DFT results

Calculations on the etch step (*N)2(*NH)HfF + HF(g) + H2O(g) → (*N)2HfF2···*NH2 + H2O(g) (HF adding across the Hf-N back bond (to *NH), with H2O as the proton's relay; Hf in place of the reacting Si atom; the site also has a dative bond to *NH) on β-Si3N4(0001) with 6.0 NH2 and 6.0 NH per nm² (1.50 nm² cell) with transition-state theory on RPBE//r²SCAN+rVV10 (remark: r2SCAN+rVV10 missed its lab check on barriers) yield a common logarithm of the rate coefficient in s⁻¹ for crossing the barrier from the adsorbed state at 25 °C of 2.6, a common logarithm of the rate coefficient in s⁻¹ for crossing the barrier from the adsorbed state at 250 °C of 7.2 and a common logarithm of the rate coefficient in s⁻¹ for crossing the barrier from the adsorbed state at 600 °C of 9.6.